Calculated properties

Crystal  Symmetry  System  Method  Remark  Result
Ta2PtC2  I4/mmm  -  PBEsol  -  volume 12.1 Å³ per atom
Sr16HgZr7O32  P-1  -  r2SCAN0  the magnetic order is undecided  magnetic moment 0.04 μB per atom
MgHg2Cd8ReS12  P1  -  r2SCAN+rVV10  -  volume 24.6 Å³ per atom
Ra9Sn4O17  I-4  -  r2SCAN  -  shear modulus 42 GPa; Young's modulus 110 GPa
SrAgScTeO6  Pc  -  HSE06  -  computed least direct gap 4.03 eV; computed band gap with spin-orbit coupling 3.97 eV
Pt2Zn  Pmma  (001) surface  r2SCAN  -  work function 5.22 eV
(1 0 1)-oriented MnP-type molybdenum monoarsenide surface  -  -  r2SCAN  -  work function 4.68 eV
PdSiTe2  I-42d  -  r2SCAN  -  formation energy -0.02 eV per atom
K2Pd6B3  P-3  -  r2SCAN  -  volume 26.6 Å³ per atom
Cd2Al4S7  Fmm2  -  G0W0 with spin-orbit coupling  -  computed band gap 3.17 eV
WFeGe  F-43m  -  HSE06  -  computed band gap 0.83 eV
SrNdCoSi  P4/nmm  -  a learned potential, on slabs that it relaxed and DFT didn't  -  mean surface energy of the equilibrium shape, from slabs that a learned potential relaxed and DFT didn't 0.72 J/m²; share of the equilibrium shape on its main form of face, from slabs that a learned potential relaxed and DFT didn't 47 %; flatness of the equilibrium shape, from slabs that a learned potential relaxed and DFT didn't 2.03; elongation of the equilibrium shape, from slabs that a learned potential relaxed and DFT didn't 1; sphericity of the equilibrium shape, from slabs that a learned potential relaxed and DFT didn't 0.85
Rh2Ge3Te3  Cc  -  r2SCAN+rVV10  -  density 7.59 g/cm³; cohesive energy 4.24 eV/atom; states at Fermi level 0.088 per eV per atom
Sr5La3Ru4Ta4O24  P1  -  r2SCAN  -  volume 12.7 Å³ per atom
cadmium tin arsenide  R3m  -  r2SCAN+rVV10  -  magnetic moment 0.00 μB per atom
Hf5Ti4N10  P2/m  helium in an interstitial position (He_i)  r2SCAN  -  binding energy of one added He atom -0.77 eV; volume that one added He atom takes up 1.5 Å³; change of the cell's net moment with one He atom added 0.00 μB